Computed values

When gaseous InMe2I⁻ (doublet, anion of: iododimethylindium) is calculated with ωB97X-D3(BJ), the r(In-C) (center to ligand) is 2.210 angstrom, the R_In–I is 2.826 angstrom, the θ(C–In–C) is 113 deg, the smallest carbon–indium–iodine angle is 102 deg and the largest C–In–I bond angle is 103 deg.
We ran ωB97X-D3(BJ) on gaseous InMe2(hfac) (name: (hexafluoroacetylacetonato)dimethylindium) and found that its r(In-C) (center to ligand) is 2.117 angstrom, its r(In-O) (center to ligand) is 2.209 angstrom, its θ(C–In–C) is 146 deg, its smallest carbon–indium–oxygen angle is 102 deg, its largest C–In–O bond angle is 103 deg and its θ(O–In–O) is 83 deg.
We ran ωB97X-D3(BJ) on gaseous InMe2(SH)⁻ (doublet, anion of: dimethyl(sulfanyl)indium) and found that its r(In-C) (center to ligand) is 2.219 angstrom, its R_In–S is 2.539 angstrom, its θ(C–In–C) is 113 deg, its smallest carbon–indium–sulfur angle is 103 deg and its largest C–In–S bond angle is 105 deg.
We ran PBE0-D3(BJ) on gaseous In(C5Me5) and found that its d(In-C), centre to ligand is 2.586 angstrom, its IAO net atomic charge on the central indium atom is 0.34 e and its Bader charge of the central In atom is 0.50 e.
When gaseous InMe2(NH3)⁺ (singlet, cation of: amminedimethylindium) is calculated with ωB97X-D3(BJ), the r(In-C) (center to ligand) is 2.094 angstrom, the R_In–N is 2.356 angstrom, the θ(C–In–C) is 160 deg and the angle C-In-N is 100 deg.
We ran ωB97X-D3(BJ) on gaseous InMe2(OCH2CF3)⁺ (doublet, cation of: dimethyl(2,2,2-trifluoroethoxo)indium) and found that its r(In-C) (center to ligand) is 2.086 angstrom, its R_In–O is 2.485 angstrom, its θ(C–In–C) is 169 deg, its smallest carbon–indium–oxygen angle is 93 deg and its largest C–In–O bond angle is 98 deg.
When gaseous InMe2(acac) (name: (acetylacetonato)dimethylindium) is calculated with ωB97X-D3(BJ), the r(In-C) (center to ligand) is 2.130 angstrom, the r(In-O) (center to ligand) is 2.162 angstrom, the θ(C–In–C) is 140 deg, the angle C-In-O is 105 deg and the θ(O–In–O) is 86 deg.
When gaseous InMe2(OMe) (name: methoxodimethylindium) is calculated with ωB97X-D3(BJ), the r(In-C) (center to ligand) is 2.126 angstrom, the R_In–O is 2.002 angstrom, the θ(C–In–C) is 139 deg, the smallest carbon–indium–oxygen angle is 109 deg and the largest C–In–O bond angle is 112 deg.
When gaseous InMe3(OMe2) is calculated with PBE0-D3(BJ), the d(In-C), centre to ligand is 2.172 angstrom, the d(In-O), centre to ligand is 2.446 angstrom, the IAO net atomic charge on the central indium atom is 0.96 e and the Bader charge of the central In atom is 1.30 e.
When the gas-phase metathesis of In(CH3)3 with SiH3N(CH3)2 to form In(N(CH3)2)(CH3)2 and SiH3CH3 is calculated with ωB97X-D3(BJ), the In–C bond distance (reacting bond, first reactant) is 2.15 angstrom, the Mayer bond order of the first reactant's reacting indium–carbon bond is 1.03, the Hirshfeld charge q_In in reactant 1 is 0.60 e, the r(Si-N) for the reacting bond of reactant 2 is 1.72 angstrom, the MBO(Si–N) for the reacting bond in the second reactant is 1.11 and the q_Hirshfeld(Si) in reactant 2 is 0.34 e.
When gaseous InMe(OMe) (name: methoxo(methyl)indium) is calculated with ωB97X-D3(BJ), the r(In-C) (center to ligand) is 2.189 angstrom, the R_In–O is 2.003 angstrom and the angle C-In-O is 110 deg.
We ran ωB97X-D3(BJ) on gaseous InMeI⁻ (singlet, anion of: iodo(methyl)indium) and found that its R_In–C is 2.263 angstrom, its R_In–I is 2.903 angstrom and its angle C-In-I is 91 deg.
When gaseous InMeI2⁻ (doublet, anion of: diiodo(methyl)indium) is calculated with ωB97X-D3(BJ), the R_In–C is 2.198 angstrom, the r(In-I) (center to ligand) is 2.782 angstrom, the smallest carbon–indium–iodine angle is 105 deg, the largest C–In–I bond angle is 106 deg and the θ(I–In–I) is 107 deg.
We ran PBE0-D3(BJ) on gaseous In(CF3)3 and found that its d(In-C), centre to ligand is 2.219 angstrom, its IAO net atomic charge on the central indium atom is 0.83 e and its Bader charge of the central In atom is 1.32 e.
We ran PBE0-D3(BJ) on gaseous [InMe2(SH)]2 and found that its d(In-C), centre to ligand is 2.147 angstrom, its d(In-S), centre to ligand is 2.623 angstrom, its IAO net atomic charge on the central indium atom is 0.83 e, its Bader charge of the central In atom is 1.27 e and its separation of the two central atoms is 3.627 angstrom.
When gaseous InMe(NHMe)⁺ (singlet, cation of: methyl(methylamido)indium) is calculated with ωB97X-D3(BJ), the r(In-C) (center to ligand) is 2.074 angstrom, the R_In–N is 1.927 angstrom and the angle C-In-N is 180 deg.
When gaseous InMe(OtBu)⁺ (singlet, cation of: (tert-butoxo)(methyl)indium) is calculated with ωB97X-D3(BJ), the r(In-C) (center to ligand) is 2.074 angstrom, the R_In–O is 1.895 angstrom and the angle C-In-O is 174 deg.
We ran ωB97X-D3(BJ) on the encounter complex for gas-phase conversion of In(CH3)3 and AlH(CH3)2 into InH(CH3)2 and Al(CH3)3 by ligand exchange (singlet state) and found that its distance between the In and C atoms whose bond is broken in the reaction is 2.39 angstrom, its Mayer bond order (MBO) of the In–C bond cleaved during the reaction is 0.44, its distance between the Al and H atoms whose bond is broken in the reaction is 1.60 angstrom, its Mayer bond order (MBO) of the Al–H bond cleaved during the reaction is 0.96, its In-H bond distance (bond that forms during the reaction) is 3.53 angstrom and its Mayer bond order (MBO) of the In–H bond created during the reaction is 0.00.
When gaseous InMe(NCO)⁻ (singlet, anion of: (isocyanato)(methyl)indium) is calculated with ωB97X-D3(BJ), the r(In-C) (center to ligand) is 2.263 angstrom, the R_In–N is 2.265 angstrom and the angle C-In-N is 91 deg.
We ran ωB97X-D3(BJ) on gaseous InMe2(NEt2)⁺ (doublet, cation of: (diethylamido)dimethylindium) and found that its r(In-C) (center to ligand) is 2.104 angstrom, its R_In–N is 2.261 angstrom, its θ(C–In–C) is 152 deg and its angle C-In-N is 104 deg.